Calculated properties

LuRuO4 (P21/c) by r2SCAN meta-GGA -> volumetric mass density 7.99 g/cm³, energy above the lowest-energy combination of other phases 67 meV per atom, cohesive energy of the solid 5.87 eV/atom